Computed values

compound  symmetry  case  method  remark  result  expt.
In5GaN6  Cm  -  SevenNet-l3i5 (machine-learned potential)  -  volume per atom 15.3 Å³/atom  -
GeO$_6$Si$_2$  C2  -  r2SCAN  -  lattice constant a 8.651 Å; cell parameter along the b axis 4.903 Å; lattice parameter c 5.496 Å; D$_{calc}$ 3.203 g/cm³; mean nearest-neighbor separation 1.631 Å; conventional unit cell angle β 90.57 °  -
GaP  -  -  RPBE  -  calculated E$_{gap}$ 1.51 eV  band gap = 2.25 eV (zincblende, indirect)
NaTaSeS  P-6m2  -  PET-OMAD-S+D3(BJ) (machine-learned potential)  -  lowest optical phonon frequency at Γ (imaginary shown as negative) 42.74 1/cm  -
Ag$_2$Cu$_3$NiSn$_2$  Amm2  (001) in-plane biaxial strain of +2%, no out-of-plane cell relaxation  PBEsol  -  electronic DOS in a window of about ±0.2 eV centered on the Fermi energy 0.416 states/eV per atom; mean biaxial stress (tension positive) 4.902 GPa  -
Ge$_2$Si$_2$TiW  C2  -  LDA  doubtful: it includes the strain energy of another functional's geometry  formation enthalpy -0.35 eV per atom  -
NbWS3Se  P3m1  -1.5% biaxial strain in the (0001) plane  rev-vdW-DF2  -  lattice constant a 3.231 Å; lattice parameter c 12.42 Å; D$_{calc}$ 6.682 g/cm³; mean nearest-neighbor separation 2.457 Å; minimum first-shell coordination distance d$_{min}$ of Se 2.541 Å; longest Se bond length in the first coordination shell 2.541 Å  -
PbSb$_2$Te$_4$  -  two-dimensional crystal  PBEsol  -  lowest optical phonon frequency at Γ (imaginary shown as negative) 32.24 1/cm  -
MoNiP$_2$  P6$_3$/mmc  -1.2% strain applied along the [0001] axis  MACE-MPA-0 (machine-learned potential)  -  lowest optical phonon frequency at Γ (imaginary shown as negative) 96.24 1/cm  -
TiSiO4  C2  -  HSEsol  -  calculated E$_{gap}$ 5.47 eV  -
CSi$_2$  Imma  -  PBEsol  -  volume per atom 12.1 Å³/atom  -
B3P2As  I-4m2  -1% uniaxial strain along [100]  GFN1-xTB (tight binding)  -  directionally averaged hole effective mass (harmonic mean) 0.235 mₑ; E$_{strain}$ 1.281 meV per atom; tension-positive uniaxial stress -3.357 GPa  -